DFT results

a-InGaZnO4, O atom (bonded to 1 In, 1 Ga and 2 Zn; to 1 In, 1 Ga and 1 Zn without the defect; 2.76 Å from the defect) at an O vacancy (charge 0; the missing O was bonded to 1 In and 3 Zn; nearest metals In at 1.6 Å, Zn at 1.8 Å, Zn at 2.2 Å, Zn at 2.6 Å and In at 3.2 Å) by LAK on r²SCAN geometries (remark: such values missed their lab check; a learned potential made the glass) -> oxygen-17 quadrupolar coupling C_Q 3.18 MHz
aqueous reaction of [B(OH)F2-F]⁻ with OH⁻ that breaks the B–F bond, explicit solvation by 3 further H2O, 1 mol dm⁻³ etchant, direct mechanism involving no adduct, as an alternative to the lowest route found by PBE0-D3(BJ)/SMD//B3LYP-D4 (remark: this method missed its lab check; continuum solvation is poor at so high a charge) -> free energy of activation ΔG_act (25 °C, max. rise from reactants or any prior minimum) 133.1 kJ mol⁻¹
the reaction 3 MoH2Cp2(g) + 1/3 Si3H8(g) → Mo3Si(s) + 6 CpH(g) + 4/3 H2(g) by ωB97M(2) with measured sublimation enthalpies and rev-vdW-DF2's formation energy of the solid (remark: the same calculation in ωB97M-V missed its lab check) -> change in enthalpy on reaction, ΔH, at 298 K -0.71 eV
cobalt monosilicide (P2_13), O bound to the Si vacancy, O neighboring 1 Si and 3 Co, vacancy creation included, reference states: O2(g) for added O, elemental silicon for removed Si by PBEsol on rescaled r²SCAN geometries (remark: not checked against measurements) -> heat of solution without zero-point correction 2.20 eV, impurity solution energy after r2SCAN zero-point correction 2.24 eV
dibarium nitride (R-3m) by RPBE (remark: without dispersion, so weakly bound layers or chains may lie too far apart) -> lattice parameter a (hexagonal setting) 4.093 angstrom, c (hexagonal axes) 23.110 angstrom
reaction Ir(EtCp)(cod)* + O* → Ir(cyclo[C(CHCH3)CHCHCHCH])(cod)* + OH* on Ir(111), cod: 1,5-cyclooctadiene by RPBE//rev-vdW-DF2 -> activation energy relative to the separately adsorbed reactants 1.35 eV
alpha-molybdenum monoboride, r²SCAN geometry by r²SCAN with spin–orbit coupling -> ρ₀λ product along a (constant mean free path approximation) 9.29 ×10⁻¹⁶ Ω m², product of bulk resistivity and electron mean free path for current along c, with constant mean free path 14.1 ×10⁻¹⁶ Ω m², resistivity-mean free path product ρλ in the constant-λ approximation (from the orientationally averaged conductivity) 10.5 ×10⁻¹⁶ Ω m²
amorphous In2O3, In atom (with a share of the trapped electrons; neighbours O at 2.10, 2.11, 2.21 and 2.32 Å; nearest metal In at 2.96 Å; 1.51 Å from the defect) at an O vacancy (charge 0; the missing O was bonded to 3 In; nearest metals In at 1.5 Å, In at 2.0 Å, In at 2.3 Å, In at 3.4 Å and In at 3.6 Å) by LAK ΔSCF on r²SCAN geometries (remark: not checked against measurements; a learned potential made the glass; it may ionize in a larger cell) -> XPS chemical shift ΔEb of the In 3d level relative to its mean in the defect-free film -0.55 eV